Calculations on the band of the up-and-down vibration of H bonded to three Mo (mixed with the in-plane vibration of H bonded to three Mo; one mode per cell) at the reacting site after the step NH3 → NH2* + H* (NH3 dissociates at a bond to H) on bare Mo(110) (1.1 nm² cell) with r2SCAN+rVV10 (remark: such values missed their lab check in r2SCAN+rVV10; the product may have lower forms) yield a wave number (harmonic) of 1205 cm^-1 and a harmonic vibrational frequency upon H-to-D isotopic substitution of 853 cm^-1.
With LAK on r2SCAN geometries, we obtain for an O atom (bonded to 3 In and 1 Zn; 3.63 Å from the defect) at interstitial H (charge +1; as a hydroxyl; nearest metals Zn at 2.3 Å, In at 2.6 Å, In at 2.7 Å, In at 2.8 Å and In at 2.8 Å) in non-crystalline In-Zn oxide of metal composition In:Zn = 2:1 (remark: such values missed their lab check; a learned potential made the glass) a ¹⁷O QCC (C_Q) of 3.55 MHz.
Calculations on the gas-phase dissociative electron attachment e⁻ + P(OMe) → P + OCH3⁻ with ωB97M-V//ωB97X-D3(BJ) (remark: not checked against measurements) yield a reaction threshold energy from thermochemistry at 0 K of 1.85 eV.
Calculations on 2H-WSe2 (P63/mmc) with As on 6.25% of the Se sites (2.0×10²¹ cm⁻³) (bulk layered crystal, periodic array of neutral dopants, at the undoped r2SCAN+rVV10 lattice, no spin-orbit coupling) with LAK on r2SCAN+rVV10 geometries (remark: the same calculation in HSE06 missed its lab check; the sampled k-points may miss some valleys) yield a hole optical effective mass (undoped host, same hole concentration, jellium background) of 0.886 m₀ and an unscreened plasmon energy of the undoped host at matched hole density in a homogeneous neutralizing background of 1.77 eV.
Calculations on perovskite-structured CaTiO<sub>3</sub> ((001) film clamped to the lattice of SrMoO3, space group Pmn21) with PBEsol (remark: not checked against measurements) yield a strain energy referenced to the fully relaxed, stress-free cell of 119.5 meV per formula unit, an average in-plane stress (tensile positive) of 7.6 GPa and an externally imposed biaxial lattice strain (tension taken as positive) of 3.87 %.
Calculations on gaseous Cu(nacnac)(PH3) (name: (N,N'-dimethyl-2,4-pentanediiminato)(phosphine)copper) with binary-encounter-Bethe (BEB) theory on Hartree-Fock orbitals with an ωB97M-V threshold (remark: not checked against measurements; Hartree-Fock's electronic state may differ from DFT's) yield a total ionisation cross section σ<sub>ion</sub> for 50 eV electrons of 25.5 Å², a total ionisation cross section σ<sub>ion</sub> for 70 eV electrons of 27.6 Å², a total ionisation cross section σ<sub>ion</sub> for 100 eV electrons of 27.5 Å², a total ionisation cross section σ<sub>ion</sub> for 200 eV electrons of 22.9 Å², a total ionisation cross section σ<sub>ion</sub> for 500 eV electrons of 14.1 Å² and a total ionisation cross section σ<sub>ion</sub> for 1000 eV electrons of 8.76 Å².
Calculations on the reaction SiH3OC(CH3)(CHC(CH3)(O))* → SiH2OC(CH3)(CHC(CH3)(O))* + H* on Si-terminated PtSi(011) (axes b < a < c) with harmonic transition-state theory on RPBE//rev-vdW-DF2 (remark: a lower, chelated state may have been missed) yield a lg(k<sub>fwd</sub>/s⁻¹) at 200 °C of 7.8, a lg(k<sub>fwd</sub>/s⁻¹) at 300 °C of 8.5 and a lg(k<sub>fwd</sub>/s⁻¹) at 400 °C of 9.0.
Calculations on thermal atomic layer deposition of rhodium on Rh(211) from rhodium acetylacetonate (Rh(acac)3) and N<sub>2</sub>H<sub>4</sub> (doses: 10 Pa for 2 s then 100 Pa for 10 s, with 5 s purges, acac: acetylacetonate) with a mean-field microkinetic model on rev-vdW-DF2 (worse than guessing on published processes) (remark: this model missed its lab check; every site acts as a step edge in the model; the model has no sink for the precursor's carbon, so any that stays limits growth; self-limited growth) yield a net per-cycle Rh growth at 400 °C of 0.62 atoms/nm².